Simulation summary

bismuth diselenide (C2/m), at 600 K
functional: r2SCAN+rVV10
force from third-order IFCs as % of that from second-order IFCs at classical thermal displacements: 29
four-phonon share of heat-carrying phonon scattering in per cent: 18
tunnelling contribution as a percentage of thermal conductivity: 14

famatinite-type Cu3SbSe4
functional: r²SCAN
thermal pressure coefficient along the a axis at 300 K: 2.1 MPa/K
∂Pb/∂T at constant strain at 300 K: 2.1 MPa/K
compressive thermal stress along c per unit temperature rise in a fixed cell at 300 K: 2.1 MPa/K

YRh3C (Pm-3m), electron carriers
functional: r2SCAN with spin–orbit coupling
remark: The undoped crystal's own electrons and holes change the coefficient by 10 μV/K or more up to 10²¹ per cm³ at 300 K, up to 10²¹ at 600 K and up to 10²¹ at 900 K, and the second set's often at heavier doping and lower temperature too. Those values hang on the overlap, and on giving electrons and holes the same relaxation time. r2SCAN can close a real gap. HSE06 gives these bands no gap
Seebeck coefficient α for a doping density of 1e+18/cm³ at 300 K: -10 uV/K
Seebeck coefficient α for a doping density of 1e+19/cm³ at 300 K: -10 uV/K
Seebeck coefficient α for a doping density of 1e+20/cm³ at 300 K: -11 uV/K
Seebeck coefficient α for a doping density of 1e+21/cm³ at 300 K: -12 uV/K

Ag2MgSiSe3S (Cm)
functional: HSE06
electronic dielectric constant: 5.62
index of refraction (n): 2.37
birefringence Δn: 0.134
electronic zero-frequency reflectivity R(0): 0.165
electronic polarisability: 28.1 Å³ per formula unit

BaAu2GeSeS3 (P1)
functional: r2SCAN with spin–orbit coupling
remark: The undoped crystal's own electrons and holes change the coefficient by 10 μV/K or more up to 10¹⁸ per cm³ at 900 K, and the second set's often at heavier doping and lower temperature too. Those values hang on the gap, and on giving electrons and holes the same relaxation time. r2SCAN usually makes a gap too narrow. HSE06 gives these bands a gap of 1.44 eV
Seebeck coefficient S of the undoped material in its most conductive direction at 600 K: 102 uV/K
Seebeck coefficient S of the undoped material in its most conductive direction at 900 K: 100 uV/K
600 K undoped thermopower along the axis of second-highest σ: -111 uV/K
900 K undoped thermopower along the axis of second-highest σ: -85 uV/K
thermoelectric power of the undoped crystal along its least conducting principal axis at 600 K: -653 uV/K
thermoelectric power of the undoped crystal along its least conducting principal axis at 900 K: -442 uV/K

Mg2SeS (P-4m2)
functional: r²SCAN
ΔE_hull: 26 meV per atom
E_coh per atom: 3.77 eV/atom
crystallographic density Dx: 2.71 g/cm3

V3O2F5 (Immm), at 600 K
functional: r2SCAN+U
median speed of heat-carrying phonons along the highest-κ direction: 2.8 km s⁻¹
median heat-carrier lifetime in the most thermally conductive direction: 9.2 ps

alpha-bismuth telluride, electron carriers
functional: HSE06 with spin–orbit coupling
maximum power factor per unit relaxation time (PF/τ) at 300 K: 6.1 ×10¹⁰ W/(m K² s)
maximum power factor per unit relaxation time (PF/τ) at 600 K: 10 ×10¹⁰ W/(m K² s)
maximum power factor per unit relaxation time (PF/τ) at 900 K: 25 ×10¹⁰ W/(m K² s)